DFT results

## the gas-phase ion-pair formation e⁻ + LaO(OH) → LaO⁺ + OH⁻ + e⁻
PBE0-D3(BJ)//ωB97X-D3(BJ) results
remark: not checked against measurements
reaction threshold energy from thermochemistry at 0 K: 8.31 eV

## the gas-phase ion-pair formation e⁻ + WF5(OtBu) → WF4(OtBu)⁺ (as loosely held pieces) + F⁻ + e⁻
r2SCAN-D4//ωB97X-D3(BJ) results
remark: not checked against measurements
reaction threshold energy from thermochemistry at 0 K: 8.81 eV

## gas-phase electron-impact dissociative ionization e + TeO2 → TeO⁺ + O + 2e
CCSD(T)//ωB97X-D3(BJ) results
remark: not checked against measurements
reaction threshold energy from thermochemistry at 0 K: 13.06 eV

## F⁻ production by DEA to gas-phase Si2F6 with SiF3SiF2 as the neutral fragment, parent molecule: hexafluorodisilane
PBE0-D3(BJ)//ωB97X-D3(BJ) results
remark: not checked against measurements
reaction threshold energy from thermochemistry at 0 K: 3.34 eV

## the gas-phase dissociative electron attachment e⁻ + WOCl4(C2H4) → WOCl4⁻ + C2H4
PBE0-D3(BJ)//ωB97X-D3(BJ) results
remark: not checked against measurements
reaction threshold energy from thermochemistry at 0 K: -3.29 eV

## gas-phase ion-pair formation e⁻ + n-C4H10 → nBu⁺ (rearranged) + H⁻ + e⁻, parent molecule: butane
PBE0-D3(BJ)//ωB97X-D3(BJ) results
remark: not checked against measurements
reaction threshold energy from thermochemistry at 0 K: 10.59 eV

## gas-phase dissociative ionization e⁻ + MoCp2(NH2) → MoCp(NH2)⁺ + Cp + 2 e⁻
B2GP-PLYP-D3(BJ)//ωB97X-D3(BJ) results
remark: not checked against measurements
reaction threshold energy from thermochemistry at 0 K: 9.75 eV

## electron-induced heterolytic cleavage YH3 → YH2⁺ + H⁻ in the gas phase
CCSD(T)//ωB97X-D3(BJ) results
remark: not checked against measurements
reaction threshold energy from thermochemistry at 0 K: 8.57 eV